DFT results

At the r2SCAN ΔSCF on r2SCAN+rVV10 geometries level, a surface Hf atom (bonded to 6 O, and to Cl of the adsorbate; 3.3 Å below the adsorbate-free surface's top heavy atom) beside intact adsorbed AlCl3 on amorphous HfO2 with 6.7 OH per nm² (coverage 0.84 per nm²) (remark: its lab check passed, but had no case like this; one small patch, and a learned potential made the glass; a bond of the surface opens; less sure for a transition metal in a compound) shows a core-level Hf 4f7/2 binding-energy shift (relative to the substrate's own line) of 0.33 eV, an initial-state part of the Hf 4f7/2 shift (relative to the substrate's own line) of 0.30 eV and a final-state (screening) part of the Hf 4f7/2 shift (relative to the substrate's own line) of 0.03 eV.

At the HSE06 ΔSCF on r2SCAN+rVV10 geometries level, a Hf atom (in C6H18HfN3; bonded to 3 N, and to 2 O of the surface) of the adsorbed product of the step O-H* + HfCp(NMe2)3 → O-Hf(NMe2)3* + CpH on α-cristobalite SiO2(101) with 4.9 single silanols per nm² (coverage 0.61 per nm²) (remark: not checked against measurements; the product may have lower forms; less sure for a transition metal in a compound) shows a core-level Hf 4f7/2 binding-energy shift (relative to Hf bonded to 3 N and 5 C in gaseous HfCp(NMe2)3) of 0.65 eV.

According to PBEsol ΔSCF on r2SCAN+rVV10 geometries, a Hf atom (in Cl3Hf; bonded to 3 Cl, and to O of the surface) of the adsorbed product of the step O-H* + HfCl4 → O-HfCl3* + HCl on OH- and NH-covered beta-phase Si3N4(0001) (6.0 and 6.0 per nm², respectively) (adsorbed at a surface density of 0.67 × 10¹⁴ per cm²) (remark: not checked against measurements; the surface is metastable, as it has a lower form; the product may have lower forms; less sure, as electrons probably drifted into a level that the hole pulls down; less sure for a transition metal in a compound) has a core-level Hf 4f7/2 binding-energy shift (relative to Hf bonded to 4 Cl in gaseous HfCl4) of -0.90 eV.

At the r2SCAN ΔSCF on r2SCAN+rVV10 geometries level, a Hf atom (in Cl3Hf; bonded to 3 Cl, and to 2 O of the surface) of the adsorbed product of the step O-H* + HfCl4 → O-HfCl3* + HCl on GaAs(110), with one OH on each top Ga and one H on each top As (coverage 0.74 per nm²) (remark: not checked against measurements; the surface is metastable, as it has a lower form; the product may have lower forms; less sure for a transition metal in a compound) shows a core-level Hf 4f7/2 binding-energy shift (relative to Hf bonded to 4 Cl in gaseous HfCl4) of -2.91 eV, an initial-state part of the Hf 4f7/2 shift (relative to Hf bonded to 4 Cl in gaseous HfCl4) of -1.61 eV and a final-state (screening) part of the Hf 4f7/2 shift (relative to Hf bonded to 4 Cl in gaseous HfCl4) of -1.30 eV.

According to PBEsol ΔSCF on r2SCAN+rVV10 geometries, a Hf atom (in C13H17HfO; bonded to O and 6 C, and to 3 O of the surface) of the adsorbed product of the step O-H* + Hf(MeCp)2Me(OMe) → O-Hf(MeCp)2(OMe)* + CH4 on hydroxylated (0001) surface of α-Al2O3 with a bridging OH density of 15.3 nm⁻² (adsorbed at a surface density of 0.73 × 10¹⁴ per cm²) (remark: not checked against measurements; the product may have lower forms; less sure for a transition metal in a compound) has a core-level Hf 4f7/2 binding-energy shift (relative to Hf bonded to O and 11 C in gaseous Hf(MeCp)2Me(OMe)) of -0.86 eV.

According to PBEsol ΔSCF on r2SCAN+rVV10 geometries, a Hf atom (in C10H10Hf; bonded to 8 C, and to 4 W of the surface) of reacted HfCp2Me2 (split into C10H10Hf (on W) and 2 × CH3 (on W)) on clean W(110) surface (adsorbed at a surface density of 0.88 × 10¹⁴ per cm²) (remark: not checked against measurements; other products may be lower; less sure for a transition metal in a compound) has a core-level Hf 4f7/2 binding-energy shift (relative to Hf bonded to 12 C in gaseous HfCp2Me2, after adding the adsorbate-free surface's work function) of -1.20 eV.

According to r2SCAN ΔSCF on r2SCAN+rVV10 geometries, a Hf atom (in C11H13Hf; bonded to 11 C, and to Cl of the surface) of reacted HfCp2Me2 (split into C11H13ClHf (with Cl from the slab, with no bond to the surface) and CH3 (on Si)) on Cl/Si(100)-(2×1) (1 ML, one Cl per dimer atom) (adsorbed at a surface density of 0.85 × 10¹⁴ per cm²) (remark: not checked against measurements; other products may be lower; less sure for a transition metal in a compound) has a core-level Hf 4f7/2 binding-energy shift (relative to Hf bonded to 12 C in gaseous HfCp2Me2) of 0.00 eV, an initial-state part of the Hf 4f7/2 shift (relative to Hf bonded to 12 C in gaseous HfCp2Me2) of 0.96 eV and a final-state (screening) part of the Hf 4f7/2 shift (relative to Hf bonded to 12 C in gaseous HfCp2Me2) of -0.96 eV.

At the PBEsol ΔSCF on r2SCAN+rVV10 geometries level, a Hf atom (bonded to 2 H and 8 C, and to 3 Mo of the surface) of intact adsorbed HfCp2Me2 on clean Mo(110) surface (adsorbed at a surface density of 0.89 × 10¹⁴ per cm²) (remark: not checked against measurements; partly dissociated, with a bond stretched by over 18%; at best metastable, as a reacted form is lower; less sure for a transition metal in a compound) shows a core-level Hf 4f7/2 binding-energy shift (relative to Hf bonded to 12 C in gaseous HfCp2Me2, after adding the adsorbate-free surface's work function) of -0.95 eV.